| compound | system | functional | softest optical mode frequency at q = 0 (negative if unstable) [cm⁻¹] |
|---|---|---|---|
| L10 AuCu | +1% isotropic strain within the (001) plane | EAM (force field) | 144.6 |